With DFT-r2SCAN, we obtain for Cu2Ga2Se3S (C2) a bulk over shear modulus of 2.17, a longitudinal sound speed of 4.73 km/s, a transverse sound speed of 2.53 km/s, a mean sound speed of 2.82 km/s, a Debye temperature of 305 K and a minimum lattice thermal conductivity of 0.72 W/(m K).
Calculations on C8H4O4Zn (P21/c) with r2SCAN+rVV10 yield a bulk over shear modulus of 1.95, a longitudinal sound speed of 3.75 km/s, a transverse sound speed of 2.07 km/s, a mean sound speed of 2.30 km/s, a Debye temperature of 315 K and a minimum lattice thermal conductivity of 0.92 W/(m K).
Calculations on Sr2MnAlTe5 (Cmc21) with r2SCAN+rVV10 (remark: metallic, and in good metals electrons carry most of the heat) yield a bulk over shear modulus of 1.91, a longitudinal sound speed of 2.90 km/s, a transverse sound speed of 1.61 km/s, a mean sound speed of 1.79 km/s, a Debye temperature of 168 K and a minimum lattice thermal conductivity of 0.34 W/(m K).
Calculations on ZrTiMnIr (F-43m) with DFT-r2SCAN (remark: metallic, and in good metals electrons carry most of the heat) yield a bulk over shear modulus of 2.24, a longitudinal sound speed of 5.58 km/s, a transverse sound speed of 2.95 km/s, a mean sound speed of 3.30 km/s, a Debye temperature of 394 K and a minimum lattice thermal conductivity of 1.0 W/(m K).
With DFT-r2SCAN, we obtain for Sr2Au3Zn2 (Cmcm) (remark: metallic, and in good metals electrons carry most of the heat) a bulk over shear modulus of 3.17, a longitudinal sound speed of 3.11 km/s, a transverse sound speed of 1.47 km/s, a mean sound speed of 1.65 km/s, a Debye temperature of 172 K and a minimum lattice thermal conductivity of 0.41 W/(m K).
With r2SCAN+rVV10, we obtain for SbAsTe3 (Pnma) a bulk over shear modulus of 2.76, a longitudinal sound speed of 2.56 km/s, a transverse sound speed of 1.26 km/s, a mean sound speed of 1.42 km/s, a Debye temperature of 133 K and a minimum lattice thermal conductivity of 0.28 W/(m K).
With DFT-r2SCAN, we obtain for Hf2ZrNi4As4 (Pm) (remark: metallic, and in good metals electrons carry most of the heat) a bulk over shear modulus of 2.12, a longitudinal sound speed of 5.08 km/s, a transverse sound speed of 2.73 km/s, a mean sound speed of 3.05 km/s, a Debye temperature of 361 K and a minimum lattice thermal conductivity of 0.93 W/(m K).
Calculations on Pb3(AsO4)2 (P21/c) with DFT-r2SCAN yield a bulk over shear modulus of 1.92, a longitudinal sound speed of 3.31 km/s, a transverse sound speed of 1.83 km/s, a mean sound speed of 2.04 km/s, a Debye temperature of 245 K and a minimum lattice thermal conductivity of 0.63 W/(m K).
Calculations on KHC4O4F2 (Pbcm) with r2SCAN+rVV10 yield a bulk over shear modulus of 2.86, a longitudinal sound speed of 3.98 km/s, a transverse sound speed of 1.94 km/s, a mean sound speed of 2.18 km/s, a Debye temperature of 287 K and a minimum lattice thermal conductivity of 0.85 W/(m K).
Calculations on SrBOF3 (P21/c) with DFT-r2SCAN yield a bulk over shear modulus of 1.59, a longitudinal sound speed of 5.04 km/s, a transverse sound speed of 2.95 km/s, a mean sound speed of 3.27 km/s, a Debye temperature of 431 K and a minimum lattice thermal conductivity of 1.2 W/(m K).
With r2SCAN+rVV10, we obtain for K2PS5 (P-1) a bulk over shear modulus of 1.99, a longitudinal sound speed of 3.75 km/s, a transverse sound speed of 2.06 km/s, a mean sound speed of 2.29 km/s, a Debye temperature of 230 K and a minimum lattice thermal conductivity of 0.50 W/(m K).
Calculations on ScNiRhCu (Pmmm) with DFT-r2SCAN (remark: metallic, and in good metals electrons carry most of the heat) yield a bulk over shear modulus of 2.32, a longitudinal sound speed of 5.57 km/s, a transverse sound speed of 2.91 km/s, a mean sound speed of 3.26 km/s, a Debye temperature of 407 K and a minimum lattice thermal conductivity of 1.1 W/(m K).